## CH3CH(CH3)NCH2 adsorbed on the Al-terminated NiAl(100) surface
detailed balance with unit sticking on r²SCAN+rVV10//rev-vdW-DF2 results
remark: the same calculation in rev-vdW-DF2 missed its lab check on binding energies
log10 of the desorption rate constant in s⁻¹ (200 °C): -12.8
log10 of the desorption rate constant in s⁻¹ (300 °C): -7.4
log10 of the desorption rate constant in s⁻¹ (400 °C): -3.7

## AlCl adsorbed on the Al-terminated Ni2Al3(10-11) surface
detailed balance with unit sticking on RPBE//rev-vdW-DF2 results
remark: the same calculation in rev-vdW-DF2 missed its lab check on binding energies
log10 of the desorption rate constant in s⁻¹ (200 °C): -6.0
log10 of the desorption rate constant in s⁻¹ (300 °C): -2.2
log10 of the desorption rate constant in s⁻¹ (400 °C): 0.4